{"compound": "Mo", "space_group": "Im-3m", "system": "Cu-O pair (Cu on Mo's site and interstitial O), 108-site supercell, 2.66 Å apart, sharing no host neighbours, O beside 5 Mo", "method": "r2SCAN", "shortest O-Mo interatomic distance [Å]": 1.93}
{"compound": "Zr_Ir defect 3.5 Å beneath the Si-terminated (011) surface of IrSi", "system": "axes b < a < c", "method": "BEEF-vdW on rescaled rev-vdW-DF2 geometries", "remark": "the same calculation in rev-vdW-DF2 missed its lab check on pure metals; a whole plane shifted sideways, so it may depend on the slab's size", "energy to replace one iridium atom with zirconium using the elemental solids as reservoirs [eV]": 0.34}
{"compound": "trigonal Ta2N", "space_group": "P-31m", "system": "vacancy-assisted germanium migration, on Ta's site, paired with a vacancy of Ta", "method": "PBEsol on r2SCAN geometries", "remark": "not checked against measurements", "solute–vacancy binding enthalpy at 0 K (positive when the pair is bound) [eV]": 0.98}
{"compound": "tetragonal MoSi2", "space_group": "I4/mmm", "system": "0.2 at.% excess Si", "method": "PBEsol + dilute-defect thermodynamics", "remark": "the same calculation in r2SCAN missed its lab check on diffusion in compounds; may not be converged with the cell's size", "c-axis effective activation energy for diffusion mediated by Si vacancies at 300 °C, E_f + Em [eV]": 4.73}
{"compound": "gas-phase abstraction Rh(MeCp)(chd) + Br → Rh(cyclo[C(CH2)CHCHCHCH])(chd) + HBr", "system": "chd: 1,3-cyclohexadiene", "method": "PBE0-D3(BJ)//ωB97X-D3(BJ)", "remark": "the same calculation in ωB97M-V missed its lab check on activation energies; the saddle lies below the separated products", "298 K activation enthalpy for the doublet channel measured from the separated-reactant asymptote [kJ/mol]": -27.9}
{"compound": "indium gallium oxide (amorphous, 1 In per 2 Ga)", "system": "O atom (bonded to 2 In and 1 Ga; 3.61 Å from the defect) at interstitial H (charge -1; as a hydroxyl; nearest metals Ga at 2.5 Å, Ga at 2.6 Å, In at 2.8 Å, In at 3.0 Å and In at 3.1 Å)", "method": "r2SCAN", "remark": "such values missed their lab check; a learned potential made the glass; metals trap two of the electrons, and in HSE06 such forms are almost never as stable as charge +1; includes a lasting rearrangement of the glass", "¹⁷O quadrupolar coupling constant C_Q [MHz]": 6.11, "quadrupolar asymmetry": 0.51}
{"compound": "K atom occupying an Ti site in amorphous TiB2", "system": "mean over sites", "method": "r2SCAN", "remark": "not checked against measurements; a learned potential made the glass; sites were chosen for an easy hop of the host's atom", "migration energy for exchange with a neighbouring Ti vacancy [eV]": 0.71}
{"compound": "second transition state in the aqueous cleavage of the Si-Si bond of SiH(OSiH3)(SiH3)-SiH3 (a cluster model of silicon's native oxide) by OH⁻ with N(CH3)4⁺", "system": "3 further explicit waters, etchant at 1 mol/L, its parts already together, associative path; at this point: Si-Si breaks", "method": "ωB97M-V/SMD//B3LYP-D4", "Wiberg bond index of the Si–Si bond to the leaving group": 0.12, "intrinsic atomic orbital (IAO) charge on the Si center [e]": 1.16, "IAO partial charge of the leaving silicon atom [e]": -0.29}